Relaxed structures from a DFT study of interstitial H near the interface of SiO2 on relaxed Si0.25Ge0.75(001)

They can include metastable forms and reference structures, such as a clean host or a free molecule. Learned potentials proposed many of the starting structures, and made any amorphous part.

A periodic cell (Ge70H5O72Si66, charge -1), relaxed in HSE06:
213
Lattice="11.2212 0 0 0 11.2212 0 0.0683 0.5976 30.4881" pbc="T T T"
O 10.569 5.622 0.143
O 11.11 0.284 0.448
Ge 6.701 1.182 0.525
Ge 1.675 7.428 0.519
O 5.406 9.33 0.49
O 3.597 11.148 0.454
Si 6.595 6.333 0.629
H 3.043 3.098 0.742
Si 4.093 4.163 0.71
Si 0.944 1.479 0.799
Si 9.614 4.559 0.924
Si 10.066 10.33 0.889
Si 6.005 8.352 1.677
Si 2.772 0.413 1.816
Ge 5.709 2.949 1.949
Ge 2.898 5.837 1.924
Ge 0.107 8.629 2.01
Ge 8.337 0.181 2.072
Ge 11.062 3.079 2.1
Ge 8.26 5.869 2.283
Ge 4.375 7.276 3.246
Ge 1.608 10.042 3.312
Ge 4.205 1.607 3.35
Ge 1.441 4.438 3.372
Ge 7.023 9.83 3.356
Ge 9.731 1.618 3.506
Ge 9.864 7.262 3.457
Ge 7.047 4.251 3.556
Ge 0.05 0.148 4.741
Ge 5.588 0.094 4.725
Si 2.955 8.618 4.718
Si 2.838 3.019 4.756
Ge 5.575 5.749 4.784
Ge 0.021 5.788 4.825
Si 8.486 8.634 4.836
Si 8.438 2.959 4.968
Ge 1.448 1.606 6.133
Ge 1.496 7.241 6.118
Ge 7.069 7.175 6.142
Ge 7.004 1.512 6.191
Si 4.186 4.374 6.174
Si 9.848 4.383 6.221
Si 4.232 9.969 6.168
Si 9.868 9.998 6.175
Ge 2.849 0.162 7.548
Ge 5.642 8.596 7.545
Ge 0.034 2.989 7.571
Ge 5.599 2.98 7.558
Ge 2.835 5.787 7.563
Ge 8.456 5.776 7.589
Ge 0.046 8.611 7.557
Ge 8.474 11.366 7.58
Ge 4.212 1.589 9.009
Ge 9.849 1.588 9.002
Ge 7.053 4.347 8.998
Ge 1.447 4.372 9.001
Ge 4.232 7.206 8.985
Ge 9.842 7.211 9.001
Ge 1.461 9.985 9.009
Ge 7.064 9.964 8.995
Si 2.852 3.008 10.399
Si 8.478 2.984 10.389
Ge 5.615 5.765 10.388
Ge 11.223 5.752 10.401
Si 2.866 8.598 10.397
Si 8.445 8.601 10.394
Ge 0.031 11.386 10.422
Ge 5.646 11.387 10.401
Si 9.813 9.973 11.743
Ge 1.472 1.624 11.8
Ge 7.09 1.609 11.789
Si 9.828 4.343 11.78
Si 4.217 4.378 11.772
Ge 1.459 7.167 11.758
Ge 7.038 7.195 11.772
Si 4.248 9.975 11.758
Ge 8.431 5.737 13.147
Ge 11.188 8.555 13.088
Ge 11.249 3.024 13.218
Ge 5.664 3.065 13.16
Ge 2.833 5.728 13.207
Ge 5.595 8.586 13.192
Ge 2.917 11.399 13.153
Ge 8.491 11.377 13.184
Ge 1.4 9.97 14.418
Ge 4.349 1.62 14.582
Ge 9.848 1.614 14.634
Ge 9.843 7.104 14.554
Ge 4.144 7.202 14.639
Ge 7.094 9.933 14.58
Ge 1.454 4.357 14.73
Ge 7.006 4.469 14.684
Si 8.519 8.542 15.933
Si 2.666 8.611 15.923
Ge 0.096 11.364 15.946
Si 2.894 2.888 16.044
Si 8.436 3.029 15.99
Ge 5.767 11.381 15.998
Ge 11.246 5.833 16.134
Ge 5.575 5.932 16.141
Ge 3.776 10.389 17.03
Si 2.052 0.881 17.12
Si 10.321 9.532 17.104
Si 7.222 1.564 17.344
Si 0.835 7.851 17.257
Si 4.274 4.31 17.382
Si 7.075 7.396 17.424
Ge 9.917 4.217 17.486
H 10.937 3.174 17.973
O 8.411 0.922 18.311
O 7.765 6.287 18.383
Si 5.555 2.684 18.536
O 3.312 5.087 18.509
O 6.503 8.551 18.458
H 3.975 10.041 18.503
O 9.905 9.971 18.641
O 1.867 0.839 18.78
O 1.02 7.722 18.907
O 4.367 1.631 18.966
Si 8.896 5.509 19.227
Si 9.018 11.096 19.385
Si 2.938 1.609 19.718
O 0.911 5.243 19.665
Si 2.399 4.645 19.77
O 9.956 6.611 19.788
O 2.292 3.065 19.871
O 6.231 3.181 19.921
Si 6.665 9.16 19.95
Si 0.334 6.724 19.979
O 7.728 10.369 20.046
O 9.977 0.625 20.477
O 8.159 4.833 20.511
O 5.223 9.7 20.482
Si 6.724 4.259 20.994
O 7.14 8.005 20.997
O 5.591 5.407 21.074
O 3.206 1.011 21.177
O 2.998 5.149 21.168
O 4.008 7.519 21.287
O 0.673 7.189 21.482
Si 4.24 5.984 21.729
Si 4.442 9.009 21.731
Si 10.585 11.497 21.949
O 3.147 9.845 22.186
O 10.066 9.997 22.202
O 0.975 11.469 22.172
O 6.892 3.48 22.383
Si 2.582 11.359 22.371
Si 6.938 8 22.607
O 5.561 8.825 22.913
O 9.965 1.295 23.029
Si 0.513 6.937 23.067
O 6.869 6.495 23.167
O 4.213 5.837 23.334
O 11.01 5.526 23.36
O 8.17 8.664 23.35
Si 9.669 9.166 23.513
O 10.778 8.041 23.73
O 3.126 0.654 23.803
O 1.938 7.016 23.804
Si 6.613 3.042 23.907
O 5.265 2.173 24.037
O 7.793 2.048 24.368
Si 9.401 1.985 24.376
O 9.95 3.477 24.419
Si 3.204 6.318 24.509
Si 10.155 5.04 24.645
Si 7.158 5.924 24.66
O 6.56 4.418 24.775
O 8.758 5.832 24.801
O 9.606 10.071 24.81
Si 4.124 1.381 24.861
O 2.773 5.028 25.357
O 3.935 7.392 25.459
O 3.256 2.481 25.641
O 9.874 1.212 25.713
O 6.517 6.978 25.718
O 10.987 5.291 25.992
Si 10.225 10.888 26.018
O 4.766 11.585 25.957
O 0.61 10.673 26.095
Si 3.25 3.896 26.4
Si 5.192 7.595 26.463
O 5.237 9.167 26.863
O 4.686 4.252 27.029
Si 4.521 10.585 27.228
O 9.584 10.327 27.389
O 2.913 10.415 27.355
Si 1.429 11.002 27.462
O 1.324 1.371 27.645
O 2.225 3.807 27.616
Si 10.724 5.101 27.571
O 5.006 6.736 27.815
O 9.212 5.559 27.915
O 10.938 3.54 27.991
Si 5.221 5.182 28.246
Si 1.147 2.83 28.29
O 0.579 6.051 28.326
O 6.776 4.786 28.41
Si 10.322 9.765 28.719
O 0.647 10.284 28.681
O 5.036 11.168 28.662
O 10.409 8.166 28.82
Si 8.082 5.469 29.076
Si 0.197 7.087 29.52
O 4.386 4.918 29.58
O 7.641 6.902 29.698
H 7.472 2.338 29.78
O 1.423 2.732 29.856
O 9.514 10.352 29.974
O 8.706 4.51 30.247
Si 5.12 11.352 30.307
H 2.747 9.053 30.485

A periodic cell (Ge70H5O72Si66, net moment 1 μB), relaxed in HSE06:
213
Lattice="11.2212 0 0 0 11.2212 0 0.0683 0.5976 30.4881" pbc="T T T"
O 10.554 5.592 0.135
O 5.445 9.291 0.372
O 3.61 11.115 0.401
O 0.067 0.227 0.486
Ge 6.711 1.167 0.476
Ge 1.685 7.401 0.502
Si 4.802 4.818 0.742
Si 0.893 1.582 0.773
Si 6.655 6.408 0.757
Si 9.592 4.54 0.913
Si 10.133 10.344 0.881
H 2.11 1.227 1.595
Si 5.845 8.413 1.709
Ge 5.692 2.911 1.923
Ge 2.916 5.806 1.897
Ge 8.359 0.18 2.031
Ge 0.108 8.589 1.992
Ge 10.99 3.078 2.127
Si 3.307 11.059 2.053
Ge 8.279 5.778 2.357
Ge 1.465 4.389 3.339
Ge 4.288 7.289 3.292
Ge 7.048 9.819 3.327
Ge 4.257 1.579 3.388
Ge 1.547 9.988 3.363
Ge 9.693 1.594 3.535
Ge 9.866 7.252 3.463
Ge 7.006 4.179 3.6
Ge 5.654 11.307 4.75
Ge 0.017 0.138 4.762
Si 2.84 2.985 4.755
Ge 5.56 5.743 4.785
Ge 0.045 5.763 4.801
Si 2.913 8.614 4.78
Si 8.48 8.611 4.836
Si 8.437 2.943 5.011
Ge 1.444 1.582 6.137
Ge 7.062 7.157 6.144
Ge 7.03 1.487 6.246
Si 4.174 4.356 6.176
Si 9.869 4.371 6.221
Ge 1.48 7.21 6.152
Si 4.247 9.968 6.169
Si 9.849 9.978 6.192
Ge 2.855 0.15 7.552
Ge 0.041 2.971 7.579
Ge 5.591 2.963 7.566
Ge 2.828 5.759 7.582
Ge 8.463 5.762 7.585
Ge 0.028 8.59 7.571
Ge 5.64 8.582 7.55
Ge 8.484 11.339 7.624
Ge 4.205 1.577 9.02
Ge 9.862 1.573 9.019
Ge 7.054 4.334 8.994
Ge 1.441 4.351 9.019
Ge 4.229 7.19 8.988
Ge 9.829 7.196 9.015
Ge 7.053 9.945 9.014
Ge 1.46 9.969 9.007
Si 2.847 2.991 10.412
Si 8.475 2.97 10.389
Ge 11.215 5.737 10.408
Ge 5.616 5.751 10.387
Si 2.862 8.582 10.398
Si 8.435 8.585 10.407
Ge 0.04 11.37 10.432
Ge 5.637 11.374 10.411
Si 9.811 9.959 11.745
Ge 1.471 1.608 11.814
Ge 7.086 1.598 11.79
Si 9.82 4.329 11.783
Si 4.216 4.366 11.772
Ge 1.453 7.155 11.759
Ge 7.031 7.18 11.78
Si 4.238 9.96 11.762
Ge 8.425 5.723 13.15
Ge 11.183 8.541 13.09
Ge 11.242 3.011 13.22
Ge 5.66 3.053 13.16
Ge 2.828 5.716 13.204
Ge 5.587 8.574 13.194
Ge 2.914 11.383 13.161
Ge 8.487 11.366 13.182
Ge 1.392 9.956 14.42
Ge 4.346 1.608 14.58
Ge 9.839 1.603 14.634
Ge 9.835 7.093 14.555
Ge 4.135 7.191 14.638
Ge 7.088 9.924 14.578
Ge 1.448 4.348 14.727
Ge 6.999 4.46 14.683
Si 8.511 8.534 15.93
Si 2.658 8.599 15.922
Ge 0.086 11.352 15.943
Si 2.886 2.877 16.035
Si 8.428 3.021 15.986
Ge 5.761 11.371 15.997
Ge 11.24 5.823 16.133
Ge 5.567 5.922 16.136
Ge 3.769 10.379 17.024
Si 2.044 0.87 17.109
Si 10.312 9.523 17.104
Si 7.213 1.56 17.339
Si 0.828 7.843 17.256
Si 4.263 4.301 17.371
Si 7.062 7.39 17.419
Ge 9.911 4.206 17.481
H 10.927 3.162 17.968
O 8.409 0.919 18.296
O 7.754 6.278 18.369
Si 5.541 2.676 18.531
O 3.295 5.083 18.486
O 6.489 8.544 18.452
H 3.966 10.026 18.496
O 9.893 9.965 18.638
O 1.855 0.827 18.767
O 1.014 7.714 18.905
O 4.357 1.618 18.955
Si 8.886 5.503 19.214
Si 9.004 11.094 19.375
O 0.895 5.231 19.646
Si 2.924 1.601 19.702
Si 2.385 4.638 19.748
O 2.28 3.058 19.846
O 9.944 6.608 19.772
O 6.207 3.182 19.917
Si 6.65 9.163 19.941
Si 0.321 6.711 19.968
O 7.708 10.375 20.029
O 9.956 0.624 20.472
O 8.149 4.828 20.496
O 5.207 9.703 20.473
Si 6.707 4.271 20.975
O 5.583 5.43 21.043
O 7.132 8.015 20.992
O 2.99 5.142 21.144
O 3.185 1.008 21.164
O 3.977 7.526 21.256
O 0.656 7.159 21.478
Si 4.225 5.992 21.693
Si 4.418 9.01 21.715
Si 10.558 11.488 21.943
O 3.125 9.846 22.179
O 10.055 9.98 22.187
O 0.948 11.473 22.166
O 6.868 3.509 22.375
Si 2.554 11.359 22.354
Si 6.921 8.008 22.599
O 5.53 8.811 22.902
O 9.922 1.269 23.031
Si 0.488 6.91 23.059
O 6.872 6.499 23.154
O 4.206 5.851 23.301
O 10.996 5.496 23.371
O 8.137 8.691 23.358
Si 9.652 9.155 23.498
O 10.737 8.006 23.712
O 3.09 0.664 23.787
O 1.909 6.995 23.804
Si 6.573 3.061 23.889
O 5.206 2.222 24.012
O 7.735 2.045 24.349
Si 9.344 1.972 24.363
O 9.901 3.461 24.413
Si 3.195 6.309 24.478
Si 10.126 5.018 24.645
Si 7.145 5.928 24.646
Si 4.097 1.387 24.832
O 6.531 4.429 24.774
O 8.742 5.827 24.816
O 9.635 10.057 24.801
O 2.804 5.004 25.325
O 3.911 7.387 25.437
O 9.8 1.21 25.715
O 3.229 2.442 25.681
O 6.503 6.985 25.703
O 4.784 11.576 25.889
O 10.951 5.244 26.007
Si 10.213 10.901 26.004
O 0.606 10.76 26.089
Si 3.224 3.879 26.391
Si 5.171 7.596 26.429
O 5.212 9.164 26.838
O 4.638 4.207 27.091
Si 4.522 10.6 27.166
O 2.915 10.48 27.328
O 9.591 10.308 27.375
Si 1.424 11.037 27.462
O 2.161 3.845 27.58
Si 10.702 5.124 27.588
O 1.277 1.39 27.754
O 4.985 6.73 27.783
O 9.205 5.627 27.961
O 10.904 3.58 28.087
Si 5.22 5.188 28.228
Si 1.131 2.879 28.323
O 6.783 4.793 28.346
O 0.562 6.1 28.303
O 0.67 10.234 28.648
O 5.066 11.192 28.59
Si 10.33 9.775 28.708
O 10.353 8.182 28.9
Si 8.048 5.47 29.076
Si 0.172 7.091 29.527
H 7.486 2.339 29.741
O 4.511 4.999 29.667
O 7.509 6.857 29.762
O 1.489 2.846 29.892
O 9.562 10.444 29.952
Si 5.141 11.338 30.223
O 8.651 4.511 30.255
H 2.747 9.029 30.456

A periodic cell (Ge140H9O144Si132, charge +1), relaxed in HSE06:
425
Lattice="11.2212 11.2212 0 -11.2212 11.2212 0 0.0683 0.5976 30.4881" pbc="T T T"
O -0.643 5.563 0.106
O -0.673 16.838 0.128
O -0.078 0.31 0.356
Ge 1.683 7.395 0.48
O -5.822 9.29 0.457
O 5.325 9.323 0.499
O -7.621 11.106 0.455
O 3.553 11.144 0.499
O 0.017 11.453 0.468
Ge -4.537 12.392 0.487
Ge 6.684 12.39 0.493
Ge 1.671 18.648 0.477
Si 4.792 4.814 0.717
Si -4.527 6.374 0.739
Si 0.693 12.879 0.704
Si 4.802 16.043 0.717
Si -4.569 17.622 0.722
Si 0.983 1.475 0.794
Si 10.093 10.366 0.818
Si -1.575 4.488 0.887
Si -1.132 10.322 0.873
Si -1.652 15.806 0.9
H 1.974 12.612 1.633
Si -5.332 8.363 1.719
Si 5.871 8.377 1.728
Si -8.45 11.592 1.813
Ge 2.908 5.796 1.881
Ge -5.545 14.15 1.922
Ge 5.7 14.16 1.919
Ge 2.913 17.04 1.856
Ge 0.094 8.576 1.962
Ge -2.884 11.4 2.027
Si 2.973 11.429 2.006
Ge 8.352 11.403 2.024
Ge 0.109 19.866 1.96
Ge -0.155 3.029 2.095
Ge -0.279 14.359 2.164
Ge -2.893 5.74 2.325
Ge -2.957 17.034 2.348
Ge 1.46 4.389 3.337
Ge -6.926 7.267 3.28
Ge 4.296 7.255 3.286
Ge -4.165 9.806 3.327
Ge 7.083 9.803 3.321
Ge -9.629 10.024 3.312
Ge 1.536 9.963 3.349
Ge -7.049 12.829 3.323
Ge 1.489 15.625 3.326
Ge 4.293 12.835 3.409
Ge -1.345 18.502 3.429
Ge -1.505 1.598 3.507
Ge -1.363 7.249 3.451
Ge -1.541 12.803 3.53
Ge -4.208 15.411 3.58
Ge 7.032 15.409 3.592
Ge 0.048 0.138 4.739
Si -8.305 8.62 4.749
Ge -5.63 11.307 4.681
Ge 5.665 11.279 4.741
Si 2.835 3.001 4.766
Ge 5.573 5.745 4.793
Ge -5.644 5.751 4.778
Ge 0.044 5.768 4.789
Si -2.743 8.607 4.839
Si 2.931 8.604 4.769
Si 8.495 8.606 4.846
Ge 0.041 11.372 4.758
Si 2.84 14.21 4.768
Ge 0.04 16.995 4.776
Si -2.766 2.934 4.993
Si -2.793 14.166 5
Ge 1.442 1.589 6.137
Ge 1.478 7.213 6.14
Ge -4.151 18.381 6.15
Ge 1.482 18.439 6.125
Si -1.35 4.373 6.21
Si 4.179 4.364 6.173
Ge -4.157 7.159 6.153
Si -6.984 9.972 6.15
Si -1.36 9.978 6.171
Si 4.246 9.968 6.166
Si 9.876 9.984 6.171
Ge -4.231 12.703 6.194
Ge 7.038 12.708 6.226
Ge 1.45 12.81 6.15
Si -1.353 15.596 6.201
Si 4.189 15.588 6.166
Ge -5.586 8.594 7.542
Ge -8.366 11.372 7.549
Ge 0.039 2.977 7.579
Ge -2.754 5.757 7.584
Ge 2.833 5.766 7.576
Ge 0.032 8.596 7.568
Ge 5.643 8.585 7.551
Ge -2.75 11.345 7.582
Ge 8.498 11.336 7.605
Ge 2.862 11.369 7.56
Ge -5.632 14.184 7.558
Ge 0.034 14.203 7.576
Ge 5.598 14.184 7.556
Ge -2.752 16.979 7.585
Ge 2.832 16.988 7.565
Ge 0.035 19.813 7.564
Ge -1.363 1.576 9.011
Ge 1.447 4.355 9.011
Ge -6.992 7.196 8.976
Ge -1.388 7.197 9.009
Ge 4.23 7.193 8.984
Ge -4.159 9.947 8.997
Ge 7.067 9.946 9.003
Ge -9.757 9.967 9.003
Ge 1.461 9.967 9.007
Ge -7.016 12.801 9.015
Ge -1.376 12.795 8.996
Ge 4.213 12.804 9.017
Ge -4.163 15.547 8.988
Ge 1.449 15.578 9.006
Ge 7.059 15.55 8.991
Ge -1.384 18.417 9.008
Ge 0.002 5.741 10.405
Si -2.785 8.586 10.402
Si 2.863 8.579 10.4
Ge -5.572 11.379 10.4
Ge 0.033 11.377 10.417
Ge 5.653 11.378 10.403
Si -8.373 14.213 10.412
Si -2.746 14.186 10.391
Si 2.848 14.214 10.409
Si 8.476 14.187 10.394
Ge -5.601 16.972 10.381
Ge 0.004 16.96 10.404
Ge 5.618 16.976 10.379
Si -2.782 19.803 10.405
Si 2.863 19.8 10.398
Ge 0.042 22.594 10.423
Si -6.973 9.962 11.748
Si -1.408 9.963 11.737
Si 4.247 9.963 11.748
Si -1.405 21.182 11.739
Si -1.394 4.331 11.778
Ge -4.189 7.181 11.776
Ge 1.458 7.152 11.763
Ge -9.754 12.831 11.81
Ge -4.133 12.816 11.795
Ge 1.463 12.832 11.805
Ge 7.089 12.817 11.796
Si -1.393 15.549 11.775
Si -7 15.588 11.768
Si 4.22 15.591 11.765
Ge -4.188 18.398 11.778
Ge 1.459 18.372 11.762
Ge -2.792 5.723 13.148
Ge -0.034 8.546 13.087
Ge -8.3 11.383 13.15
Ge 2.918 11.384 13.148
Ge -2.791 16.939 13.148
Ge -0.034 19.765 13.088
Ge 0.021 3.012 13.225
Ge 2.834 5.712 13.21
Ge -5.633 8.577 13.192
Ge 5.587 8.575 13.191
Ge -2.727 11.362 13.187
Ge 8.495 11.361 13.187
Ge 0.021 14.232 13.225
Ge -5.56 14.276 13.164
Ge 5.66 14.278 13.162
Ge 2.834 16.934 13.21
Ge 1.402 9.959 14.413
Ge 1.403 21.18 14.412
Ge -1.379 7.092 14.55
Ge -1.38 18.309 14.548
Ge 4.134 7.199 14.636
Ge -4.126 9.917 14.579
Ge 7.095 9.915 14.575
Ge -6.873 12.824 14.578
Ge -1.376 12.82 14.64
Ge 4.345 12.826 14.575
Ge 9.845 12.821 14.639
Ge 4.135 18.42 14.636
Ge 1.453 4.343 14.73
Ge 1.454 15.563 14.73
Ge -4.217 15.679 14.686
Ge 7.004 15.681 14.682
Si -2.705 8.524 15.934
Si 2.658 8.605 15.924
Ge 0.101 11.345 15.942
Si -2.708 19.742 15.93
Si 2.659 19.827 15.924
Ge 0.1 22.567 15.941
Ge -5.456 11.366 15.995
Ge 5.765 11.365 15.988
Si -8.322 14.095 16.038
Si 2.899 14.094 16.04
Si -2.789 14.239 15.994
Si 8.431 14.242 15.99
Ge 0.015 5.818 16.134
Ge 5.567 5.928 16.138
Ge 0.016 17.037 16.132
Ge 5.568 17.148 16.136
Ge -7.446 10.381 17.03
Ge 3.777 10.38 17.027
Si -0.905 9.52 17.104
Si -9.167 12.092 17.116
Si 2.056 12.089 17.117
Si -0.907 20.738 17.095
Si 0.824 19.059 17.249
Si 0.825 7.838 17.256
Si -4.008 12.777 17.344
Si 7.214 12.776 17.336
Si -4.156 7.386 17.422
Si 7.064 7.387 17.426
Si -6.952 15.525 17.378
Si 4.273 15.523 17.377
Ge -1.309 4.205 17.491
Ge -1.308 15.425 17.491
H -0.289 3.162 17.969
H -0.288 14.382 17.97
O -2.812 12.141 18.302
O 8.417 12.141 18.286
O -3.47 6.271 18.374
O -4.723 8.547 18.449
O -3.471 17.49 18.374
O 3.295 5.079 18.49
O 6.501 8.545 18.457
H -7.249 10.025 18.5
H 3.977 10.025 18.497
Si -5.676 13.898 18.536
Si 5.548 13.894 18.534
O 3.301 16.302 18.49
O -1.321 9.969 18.635
O -1.331 21.178 18.627
O -9.361 12.05 18.772
O 1.864 12.04 18.774
O 1.016 7.714 18.904
O 1.013 18.939 18.898
O -6.865 12.845 18.958
O 4.358 12.844 18.963
Si -2.335 5.503 19.224
Si -2.334 16.723 19.223
Si -2.21 11.094 19.379
Si 9.012 11.093 19.366
O 0.899 16.458 19.642
O 0.899 5.234 19.655
Si -8.294 12.824 19.712
Si 2.926 12.825 19.711
Si 2.385 15.858 19.75
Si 2.387 4.638 19.757
O -1.276 6.609 19.775
O 2.272 14.278 19.841
O -1.276 17.83 19.773
O 2.281 3.058 19.859
Si -4.561 9.158 19.942
Si 6.659 9.169 19.945
O -5.007 14.402 19.92
O 6.226 14.397 19.913
Si 0.324 6.715 19.973
O -3.502 10.367 20.035
O 7.713 10.384 20.027
Si 0.324 17.937 19.964
O -3.068 4.828 20.509
O -6.003 9.696 20.476
O 5.213 9.705 20.473
O -1.256 11.847 20.472
O 9.977 11.838 20.454
O -3.067 16.046 20.507
O -4.082 8 20.985
O 7.145 8.028 21.003
Si -4.511 15.49 20.983
Si 6.711 15.484 20.982
O 5.583 16.639 21.045
O -5.631 16.652 21.049
O 2.996 5.146 21.149
O 2.989 16.356 21.149
O -8.029 12.226 21.171
O 3.186 12.243 21.178
O 3.989 7.528 21.269
O 3.982 18.739 21.254
O 0.659 7.17 21.481
O 0.667 18.388 21.471
Si 4.232 5.993 21.702
Si -6.792 9 21.716
Si 4.425 9.016 21.718
Si 4.226 17.206 21.694
Si -0.656 11.492 21.945
Si 10.572 11.475 21.927
O -8.081 9.839 22.183
O 3.128 9.849 22.174
O -1.161 9.984 22.186
O -10.262 11.46 22.169
O 0.954 11.479 22.18
O -1.157 21.187 22.162
Si -8.655 11.35 22.361
Si 2.56 11.36 22.363
O -4.364 14.727 22.385
O 6.857 14.714 22.38
Si -4.289 7.988 22.592
Si 6.928 8.026 22.609
O -5.678 8.792 22.9
O 5.537 8.83 22.907
O -1.298 12.493 23.033
O 9.924 12.475 23.01
Si 0.502 6.926 23.065
Si 0.495 18.134 23.052
O -4.335 6.479 23.152
O -4.349 17.738 23.163
O 4.212 5.845 23.31
O -3.068 8.665 23.345
O 4.21 17.07 23.304
O -0.209 5.513 23.38
O 8.142 8.707 23.374
O -0.217 16.717 23.355
Si -1.564 9.155 23.494
Si -1.556 20.381 23.487
O -0.46 8.027 23.725
O -0.483 19.222 23.708
O 1.926 7.011 23.805
O -8.116 11.871 23.797
O 3.105 11.867 23.803
O 1.913 18.22 23.804
Si -4.648 14.287 23.903
Si 6.583 14.269 23.898
O -6.006 13.436 24.048
O 5.215 13.433 24.047
O -1.347 3.468 24.342
O 7.739 13.239 24.343
Si 9.349 13.188 24.335
Si -1.871 13.198 24.364
O -3.477 13.281 24.36
O -1.299 14.682 24.419
Si 3.204 6.318 24.484
Si 3.2 17.537 24.477
Si -1.089 5.008 24.634
Si -4.057 5.922 24.648
Si -1.086 16.243 24.629
Si -4.071 17.158 24.65
O -2.46 5.838 24.831
O -1.613 10.063 24.794
O 6.561 15.639 24.783
O -4.689 15.661 24.78
O -2.473 17.046 24.808
O -1.542 21.302 24.776
Si -7.129 12.604 24.853
Si 4.097 12.6 24.853
O 2.8 5.025 25.346
O 2.806 16.235 25.333
O 3.929 7.4 25.437
O 3.92 18.611 25.44
O -4.708 6.983 25.699
O 6.52 6.994 25.718
O -1.418 12.433 25.719
O 9.831 12.454 25.696
O -8.016 13.672 25.669
O 3.213 13.666 25.674
O -6.464 11.585 25.94
O 4.762 11.585 25.947
O -0.259 5.16 26.004
Si -1.027 10.897 25.998
Si 10.236 10.922 25.989
O -0.256 16.481 25.99
O 0.587 10.743 26.092
O 0.625 21.999 26.107
Si 3.219 3.881 26.391
Si -6.038 7.595 26.427
Si 5.182 7.6 26.437
Si 3.235 15.102 26.382
O -6.001 9.16 26.855
O 5.215 9.164 26.878
O -6.574 15.415 27.073
O 4.655 15.417 27.075
Si -6.707 10.585 27.204
Si 4.496 10.586 27.205
O 9.587 10.322 27.347
O 2.889 10.435 27.338
O -1.653 10.301 27.369
O -8.311 10.44 27.375
Si -9.792 11.032 27.492
Si 1.407 11.016 27.46
O 2.182 3.845 27.603
Si -0.493 5.085 27.587
O 2.187 15.063 27.59
Si -0.514 16.338 27.564
O 1.3 12.596 27.747
O 4.989 6.72 27.784
O -9.897 12.604 27.797
O 5.006 17.939 27.78
O -2.011 16.832 27.943
O -1.992 5.592 27.955
O -0.312 14.784 28.044
O -0.277 3.568 28.148
Si -6.001 16.395 28.211
Si 5.239 16.395 28.212
O 0.575 6.106 28.266
Si 1.135 14.091 28.283
O -4.437 16 28.339
O 6.799 15.989 28.342
O 0.568 17.291 28.308
Si 1.177 2.87 28.374
O -6.172 11.157 28.645
Si -0.916 9.763 28.697
O 0.639 10.244 28.658
O 4.983 11.169 28.665
Si -0.914 20.984 28.678
O 0.643 21.457 28.664
O -0.869 19.385 28.836
O -0.877 8.171 28.892
Si -3.15 5.437 29.065
Si -3.172 16.685 29.053
Si 0.176 7.08 29.496
Si 0.169 18.316 29.499
O -6.713 16.202 29.65
O -3.684 6.832 29.744
H -3.765 13.543 29.74
H 7.421 13.531 29.722
O 4.524 16.199 29.65
O -3.705 18.078 29.736
O 1.565 2.833 29.935
O -1.695 10.423 29.944
O 9.504 10.38 29.931
O 1.449 14.061 29.877
O -2.567 15.739 30.246
O -2.553 4.479 30.25
Si -6.109 11.325 30.278
Si 5.081 11.35 30.291
H 2.755 20.252 30.427
H 2.74 9.036 30.451
